DFT results

TiSe2 (P63mc, #186) / r2SCAN+rVV10 / perceptual lightness L* 64 / a* value 16 / b* value 7 / chroma C* 17
EuPdAl4Si2 (P4/mmm, #123) / DFT (r2SCAN) / perceptual lightness L* 77 / a* value -1 / b* value -1 / chroma C* 1
HfZr2Ru3 (P4/mmm, #123) / DFT (r2SCAN) / perceptual lightness L* 76 / a* value 2 / b* value 2 / chroma C* 3
La4GeBiS2 (P2/m) / r2SCAN+rVV10 / perceptual lightness L* 62 / a* value -1 / b* value -3 / chroma C* 3
V4GeC2 (R-3m, #166) / DFT (r2SCAN) / perceptual lightness L* 80 / a* value 2 / b* value 6 / chroma C* 7
Sc2Mg3Pt4 (C2/m, #12) / DFT (r2SCAN) / perceptual lightness L* 81 / a* value 2 / b* value 13 / chroma C* 14
Mg4NiSn (Immm, #71) / DFT (r2SCAN) / perceptual lightness L* 86 / a* value 1 / b* value -1 / chroma C* 2
Sc3PdSn3 (C2/m) / DFT (r2SCAN) / perceptual lightness L* 73 / a* value 1 / b* value 1 / chroma C* 2
LaRh5Sb2 (Immm, #71) / DFT (r2SCAN) / perceptual lightness L* 82 / a* value 0.00 / b* value 7 / chroma C* 7
TbNiC2 (Amm2, #38) / DFT (r2SCAN) / perceptual lightness L* 69 / a* value 4 / b* value 7 / chroma C* 8
SrMg11Cu (C2/m, #12) / DFT (r2SCAN) / perceptual lightness L* 93 / a* value -1 / b* value 0.00 / chroma C* 1
AgZnIn3 (P21/m, #11) / DFT (r2SCAN) / perceptual lightness L* 94 / a* value 0.00 / b* value 0.00 / chroma C* 0.00